Simulation summary

formula; system; method; remark; total electron-impact ionization cross section at 10 eV [Å²]; total electron-impact ionization cross section at 12 eV [Å²]; total electron-impact ionization cross section at 15 eV [Å²]; total electron-impact ionization cross section at 20 eV [Å²]; total electron-impact ionization cross section at 30 eV [Å²]; total electron-impact ionization cross section at 50 eV [Å²]
gaseous Si(NH2)(NMe2); name: amido(dimethylamido)silicon; binary-encounter-Bethe (BEB) theory on Hartree-Fock orbitals with an ωB97M-V threshold; not checked against measurements; 0.435; 1.24; 2.61; 5.38; 9.53; 12.9
gaseous NbCl4(SMe); name: tetrachloro(methanethiolato)niobium; binary-encounter-Bethe (BEB) theory on Hartree-Fock orbitals with an ωB97M-V threshold; "not checked against measurements; Hartree-Fock's electronic state may differ from DFT's"; 0.0497; 0.455; 2.46; 7.80; 14.9; 20.6
gaseous SeS2; name: selenium disulfide; binary-encounter-Bethe (BEB) theory on Hartree-Fock orbitals with an ωB97M-V threshold; "not checked against measurements; its ionization threshold is unsure; spin-contaminated"; 0.100; 0.981; 2.60; 5.35; 8.59; 10.7
gaseous SiH3(SMe); name: (methanethiolato)silane; binary-encounter-Bethe (BEB) theory on Hartree-Fock orbitals with an ωB97M-V threshold; not checked against measurements; 0.165; 0.638; 1.92; 4.52; 8.10; 10.6
gaseous WO2Br; name: bromodioxotungsten; binary-encounter-Bethe (BEB) theory on Hartree-Fock orbitals with an ωB97M-V threshold; "not checked against measurements; Hartree-Fock's electronic state may differ from DFT's"; 0.00236; 0.127; 0.915; 3.12; 6.26; 8.95
gaseous GaMe(NCO); name: (isocyanato)(methyl)gallium; binary-encounter-Bethe (BEB) theory on Hartree-Fock orbitals with an ωB97M-V threshold; not checked against measurements; 0.241; 0.501; 1.34; 3.23; 6.27; 9.01
gaseous WHCl3; name: trichlorohydridotungsten; binary-encounter-Bethe (BEB) theory on Hartree-Fock orbitals with an ωB97M-V threshold; "not checked against measurements; Hartree-Fock's electronic state may differ from DFT's"; 0.237; 0.559; 1.63; 5.17; 9.70; 13.2
gaseous Si(SiCl3)Cl; name: chloro(trichlorosilyl)silicon; binary-encounter-Bethe (BEB) theory on Hartree-Fock orbitals with an ωB97M-V threshold; not checked against measurements; 0.263; 0.754; 2.51; 6.93; 12.8; 17.2